DFT results

CoCuAl2 in Pmn2_1, (100) face, slab thickness = 6.2 Å
functional: PBEsol
surface energy: 1.66 J/m2

Li3PS2Se2 in Fmm2, (110) face, slab thickness = 11.6 Å
functional: PBE
surface energy: 0.30 J/m2

InAlP2 in Pmn21, (100) surface, 4.0 Å film
functional: PBEsol
surface energy: 0.64 J/m2

TiNb in Cmmm, (100) face, slab thickness = 6.5 Å
functional: SevenNet-0 (machine-learned potential)
surface energy: 2.21 J/m2

K3Na2Cl5 in Immm, (010) face, slab thickness = 6.1 Å
functional: PBEsol
surface energy: 0.12 J/m2

PdPtS2 in P2/m, (100) surface, 21.4 Å film
functional: SCAN
remark: doubtful: it includes the strain energy of another functional's geometry
surface energy: 0.73 J/m2

CoNiAs2 in P-3m1, (11-20) face, slab thickness = 7.2 Å
functional: PET-OMat-S (machine-learned potential)
surface energy: 1.00 J/m2

Al3B2P2As3 in R3m, (11-20) surface, 3.7 Å film
functional: MACE-MPA-0 (machine-learned potential)
surface energy: 0.49 J/m2

Mg4ZnO5 in C2/m, (100) face, slab thickness = 8.6 Å
functional: rigid-ion Morse (force field)
surface energy: 2.87 J/m2

Mg2ZnO3 in P-3m1, (11-20) face, slab thickness = 4.5 Å
functional: PBEsol
surface energy: 2.17 J/m2

CsAuBr3 perovskite in I4/mmm, (100) surface, 11.9 Å film
functional: PBE
surface energy: 0.08 J/m2

TiWN in P3m1, (11-20) surface, 6.0 Å film
functional: SevenNet-0 (machine-learned potential)
surface energy: 2.37 J/m2

Li2AgPb in F-43m, (110) face, slab thickness = 4.7 Å
functional: PBEsol
surface energy: 0.67 J/m2

S-phase MgCuAl2, (001) face, slab thickness = 10.7 Å
functional: MACE-MPA-0 (machine-learned potential)
surface energy: 1.17 J/m2

Tl6TeO6 in R-3, (0001) face, slab thickness = 11.2 Å
functional: PBE
surface energy: 0.10 J/m2

TiSi in Cmmm, (010) face, slab thickness = 12.4 Å
functional: PBE
remark: doubtful: it includes the strain energy of another functional's geometry
surface energy: 1.10 J/m2

Ni2ZnGa in P4/mmm, (110) face, slab thickness = 4.0 Å
functional: PBEsol
surface energy: 1.56 J/m2

Mo2N in R-3m, (10-11) face, slab thickness = 7.3 Å
functional: PET-OMat-S (machine-learned potential)
surface energy: 2.07 J/m2

wurtzite AlAs, (10-10) face, slab thickness = 17.4 Å
functional: PET-MAD-S 1.6 (machine-learned potential)
surface energy: 0.75 J/m2

Ga2AlAsSb2 in P3m1, (11-20) face, slab thickness = 6.4 Å
functional: r²SCAN
surface energy: 0.62 J/m2

Ge2BiSbTe5 in Cm, (010) face, slab thickness = 12.1 Å
functional: r²SCAN
surface energy: 0.12 J/m2

Cu2GeSe4 in I-42m, (101) face, slab thickness = 4.8 Å
functional: PBE
remark: doubtful: it includes the strain energy of another functional's geometry
surface energy: 0.30 J/m2

TiWNi4 in C2/m, (100) face, slab thickness = 7.7 Å
functional: PET-OMat-S (machine-learned potential)
surface energy: 2.44 J/m2

TiNiGa in P-62m, (10-10) face, slab thickness = 5.8 Å
functional: r²SCAN
remark: doubtful: it includes the strain energy of another functional's geometry
surface energy: 2.39 J/m2